crystal	space group	functional	result
Sc₂SSe₂	Immm	PET-MAD-S 1.6+D3(BJ) (machine-learned potential)	arithmetic mean of the Voigt and Reuss shear moduli 39.19 GPa; modulus of elasticity (Hill average) 94.58 GPa; ν_H 0.207; polycrystalline longitudinal sound velocity 5.088 km s⁻¹; isotropic aggregate V_S 3.093 km s⁻¹; elastic-constant Debye temperature T_D 359.3 K
Sc₃Ni₂Zn	P4/mmm	HSE06 hybrid DFT	arithmetic mean of the Voigt and Reuss shear moduli 50.10 GPa; modulus of elasticity (Hill average) 128.3 GPa; stiffness matrix element C11 171.3 GPa; stiffness matrix element C12 71.43 GPa; stiffness matrix element C13 63.06 GPa; stiffness matrix element C33 142.8 GPa
KRhTe₂	R-3m	DFT (PBEsol)	arithmetic mean of the Voigt and Reuss shear moduli 23.48 GPa; modulus of elasticity (Hill average) 59.93 GPa; stiffness matrix element C11 104.0 GPa; stiffness matrix element C12 32.68 GPa; stiffness matrix element C13 26.74 GPa
Y2Cu2Sn2Se5S	P1	SevenNet-l3i5 (machine-learned potential)	arithmetic mean of the Voigt and Reuss shear moduli 16.35 GPa; modulus of elasticity (Hill average) 42.05 GPa; highest zone-center phonon frequency of the computed cell 251.2 cm^-1; E_mix (ref. YCuSnS₃ and YCuSnSe₃, both Ama2) -1.664 meV per atom; ν_H 0.285; polycrystalline longitudinal sound velocity 3.143 km s⁻¹
HfZrPtS6	P3m1	PET-OMAD-S+D3(BJ) (machine-learned potential)	arithmetic mean of the Voigt and Reuss shear moduli 37.98 GPa; modulus of elasticity (Hill average) 93.27 GPa; stiffness matrix element C11 150.7 GPa; stiffness matrix element C12 38.09 GPa; stiffness matrix element C13 25.46 GPa; stiffness matrix element C33 71.54 GPa
Ga₂AlBAs₄	R3m	GFN1-xTB (tight binding)	arithmetic mean of the Voigt and Reuss shear moduli 31.82 GPa; modulus of elasticity (Hill average) 83.69 GPa; stiffness matrix element C11 117.0 GPa; stiffness matrix element C12 57.80 GPa; stiffness matrix element C13 44.83 GPa; stiffness matrix element C33 151.0 GPa
CsLaMo₂O₈	P-3m1	MACE-MPA-0 (machine-learned potential)	arithmetic mean of the Voigt and Reuss shear moduli 13.20 GPa; modulus of elasticity (Hill average) 32.95 GPa; stiffness matrix element C11 50.91 GPa; stiffness matrix element C12 20.57 GPa; stiffness matrix element C13 11.98 GPa; stiffness matrix element C33 23.64 GPa
ZrAg₂Au	I4/mmm	MACE-MPA-0 (machine-learned potential)	arithmetic mean of the Voigt and Reuss shear moduli 31.62 GPa; modulus of elasticity (Hill average) 86.85 GPa; stiffness matrix element C11 140.9 GPa; stiffness matrix element C12 99.82 GPa; stiffness matrix element C13 102.5 GPa; stiffness matrix element C33 135.2 GPa